DFT results

| Crystal | Symmetry | Case | Method | Remark | Result |
|---|---|---|---|---|---|
| Al(CH3)Cp adsorbed on Al-terminated RuAl(100) | - | - | RPBE//rev-vdW-DF2 | the same calculation in rev-vdW-DF2 missed its lab check | formation energy E_f with respect to solid aluminum and gaseous CH₄ and H₂ 7.26 eV |
| dissociative electron ionisation of an isolated InBr₃ molecule giving neutral InBr₂, Br⁺ and 2 outgoing electrons | - | - | r²SCAN-D4//ωB97X-D3(BJ) | not checked against measurements | 0 K thermochemical threshold energy 14.93 eV |
| w-Ga₀.₇₅Sc₀.₂₅N:B with B at 16.7% of cation sites | - | fully relaxed Ga₂₈Sc₁₂B₈N₄₈ supercell, one special quasi-random structure | DFT-PBEsol | not checked against measurements | squared thickness-mode coupling factor k_t² 6.1 % |
| initially bare TiN(100), then modified (added F: 8.4 per nm²) | - | recoil ejection of F from the surface, kick along the outward normal to the F atom, which has 1 F-Ti bond to the surface and is outermost, 0.71 nm² cell at 0 K | DFT-r2SCAN | - | interatomic distance in the F–Ti bond to the surface before momentum transfer 1.77 Å; Bader charge on the kicked F atom before the kick -0.59 e; mean partial charge from Bader analysis on the titanium attached to it before momentum transfer 2.04 e |
| bare Mo(110) | - | reaction C5H7O2* + H2O → Hacac + OH* at a full inhibitor layer of acetylacetone (enol) (bound by Hacac → C5H7O2* + ½ H2; 3.3 per nm²), 1.54 nm² cell | optB88-vdW//r²SCAN+rVV10 | r2SCAN+rVV10 missed its lab check on layers' densities and losses; a higher saddle may lie on the way; includes a rearrangement of the surface; the reference surface relaxed to a lower form | E_a from the adsorbed state 0.73 eV |
| gas-phase dissociative ionization e⁻ + SiH2Ph → SiHPh⁺ + H + 2 e⁻ | - | - | r²SCAN-D4//ωB97X-D3(BJ) | not checked against measurements | 0 K thermochemical threshold energy 10.63 eV |
| wurtzite GaN with In on 16.7% of the cation sites | - | stress-free, one quasi-random Ga40In8N48 cell, uniform polarization reversal through the layered hexagonal structure | r²SCAN+rVV10 | not checked against measurements | ferroelectric switching barrier 457.7 meV per formula unit; relative energy of the reversed state (initial state = 0, dopants not redistributed) 0.2 meV per formula unit; spontaneous polarization P_s (half the switched charge along c) 128.8 μC/cm² |
| a-In–Ga–Zn–O with cation ratio In:Ga:Zn = 4:2:3 | - | O atom (neighbours Zn at 1.89 Å (which has 4 O), Zn at 1.96 Å (4 O), In at 2.05 Å (4 O), In at 2.62 Å (6 O); 1.84 Å from the defect) at an O vacancy (charge +2; the missing O was bonded to 2 In, 1 Ga and 1 Zn; nearest metals Zn at 2.0 Å, In at 2.2 Å, Ga at 2.3 Å, In at 2.6 Å and Zn at 3.1 Å), spectrum broadened by 1 eV, photon energies calibrated using the experimental ZnO peak | r²SCAN with a full core hole | such values missed their lab check; a learned potential made the glass | O K-edge XANES onset energy at σ = 0.25 Mb 531.28 eV; intensity-weighted mean energy of the O K-edge absorption (528–548 eV) 538.24 eV; O K-edge NEXAFS peak position (1st of 3) 534.3 eV; absorption peak position E_peak at the O K edge (peak 2 of 3) 536.2 eV; O K-edge XAS peak energy E_peak (3rd of 3) 539.7 eV |
| amorphous SiO₂ with 4.1 OH/nm² | - | reaction O-H* + Ru(tmm)(CO)3 → O-Ru(CO)3(tmm·H)* (Ru(tmm)(CO)3 = tricarbonyl(trimethylenemethane)ruthenium) at a full inhibitor layer of butanoic acid (bound by nPrCOOH + OH* → C4H7O2* + H2O; 3.4 per nm²), 1.45 nm² periodic slab, gas held at 10 Pa | transition-state theory on r²SCAN+rVV10 | not checked against measurements; an unconfirmed saddle; one patch of a glass that a learned potential made; the product can fall back, so it assumes a further step that takes 1 s; the slab has a lower form; with estimated vibrations | base-10 logarithm of the per-site net rate in s⁻¹ at 150 °C, assuming no competing reactions -24.8; base-10 logarithm of the per-site net rate in s⁻¹ at 250 °C, assuming no competing reactions -22.8; base-10 logarithm of the per-site net rate in s⁻¹ at 350 °C, assuming no competing reactions -21.4 |
| a free-standing (111) film of 5 cation layers cut from polar orthorhombic (Pca21) ZrO2 | - | polar axis c, with 1 × (O replaced by 2 Cl) on each face per 46 Å² cell | LDA on r²SCAN+rVV10 geometries | not checked against measurements; it may have no barrier to the lower form; only metastable | electron potential energy in vacuum outside the positive polar surface minus that outside the negative one -1.45 eV |
| a-In–Ga–Zn–O with cation ratio In:Ga:Zn = 2:1:1 | - | In atom (neighbours O at 2.10, 2.11, 2.20 and 2.22 Å; H at 1.80 Å; nearest metal In at 3.28 Å; 1.8 Å from the defect) at an O vacancy holding one H (charge +1; as H on metal; the missing O was bonded to 3 In and 1 Zn; nearest metals In at 1.9 Å, In at 2.5 Å, Zn at 2.6 Å, In at 2.7 Å and In at 3.3 Å) | LAK ΔSCF on r²SCAN geometries | not checked against measurements; a learned potential made the glass; includes a lasting rearrangement of the glass; without the cell's charged background, about 0.2 eV higher per unit of positive charge | In 3d core-level binding energy shift relative to the In average in the defect-free film -0.12 eV |
| h-BN | P6₃/mmc | magnesium on the boron site (Mg_B) | r²SCAN+rVV10 | the spin is unsure | unpaired-electron count n_unp at a net charge of +1 2; unpaired-electron count n_unp at a net charge of 0 1; unpaired-electron count n_unp at a net charge of -1 0.0; Mg local moment for q = +1 (PAW sphere) 0.00 μB; Mg local moment for q = 0 (PAW sphere) 0.00 μB |